With optB88-vdW on rev-vdW-DF2 geometries, we obtain for an ordered monolayer of the carboxylic acid C7HF5O2 (R-COOH → RCOO* + H*, R = pentafluorophenyl, H* on a surface anion) on ZrO<sub>2</sub>(-111) (monoclinic, clean surface) (remark: this kind of calculation missed its lab check) a molecular surface concentration (2.25 or 3.38, whichever has the lower energy per molecule) of 2.25 molecules/nm².